DFT results

a-InGaZnO (In:Ga:Zn = 10:1:1), In atom (with a share of the trapped electrons; neighbours O at 2.07, 2.09 and 2.20 Å; nearest metal In at 2.86 Å; 1.93 Å from the defect) at an O vacancy (charge 0; the missing O was bonded to 4 In; nearest metals In at 1.5 Å, In at 1.9 Å, In at 2.4 Å, In at 2.6 Å and In at 3.7 Å)
functional: HSE06 on r2SCAN geometries
remark: such values missed their lab check, which had only other elements; a learned potential made the glass; includes a lasting rearrangement of the glass
¹¹⁵In C_Q: 257 MHz
EFG tensor asymmetry: 0.81

amorphous In-Zn-O with In:Zn = 1:1, In atom (bonded to 5 O and 1 H; to 5 O without the defect; 1.92 Å from the defect) at interstitial H (charge -1; as H on metal; nearest metals Zn at 1.7 Å, In at 1.9 Å, Zn at 2.9 Å, Zn at 3.3 Å and Zn at 3.4 Å)
functional: DFT-r2SCAN
remark: such values missed their lab check, which had only other elements; a learned potential made the glass; usually not the lowest form at this charge; includes a lasting rearrangement of the glass
¹¹⁵In C_Q: 253 MHz
EFG tensor asymmetry: 0.38